Calculated properties

| compound | symmetry | functional | result |
|---|---|---|---|
| scandium indium boride (Sc2InB2) | Cmmm, #65 | r2SCAN | λ_dip (reflectance) 520 nm; reflectance R(λ_dip) 40 % |
| Ni2HfGeO6 | R3 | r²SCAN+U | incompressibility 216 GPa |
| strontium magnesium selenide (Sr2MgSe3) | Pnma, #62 | r²SCAN+rVV10 | Se 4p electron count per atom (filled states) 5.4; centre of gravity of the occupied Se 4p states with respect to the top of the valence band -1.57 eV |
| Mo2CoNi6 | C2/m | r2SCAN | DOS(EF) 0.99 per eV per atom |
| intermetallic V2Mn3Al | Cmmm, #65 | r2SCAN | E_form -0.31 eV atom⁻¹ |
| ordered Sc3PTe0.5Se1.5 | C2/m, #12 | r2SCAN | imaginary part of the interband dielectric function at 0.5 eV 36; imaginary part of the interband dielectric function at 0.75 eV 41; imaginary part of the interband dielectric function at 1 eV 18; imaginary part of the interband dielectric function at 1.25 eV 9.2; imaginary part of the interband dielectric function at 1.5 eV 6.3; imaginary part of the interband dielectric function at 2 eV 4.1 |
| Cr4GeS8 | F-43m, #216 | r2SCAN | energy above the ground-state hull 19 meV atom⁻¹; cohesive energy of the solid 4.07 eV atom⁻¹; ρ 3.71 g/cm3 |
| gadolinium copper oxide (GdCuO2) | P6_3/mmc, #194 | r2SCAN | shear modulus μ 32.2 GPa; tensile modulus 88.9 GPa; Poisson's ratio (μ) 0.38; ρ 6.56 g/cm3; bulk modulus under hydrostatic loading 120 GPa; universal elastic anisotropy index 3.8 |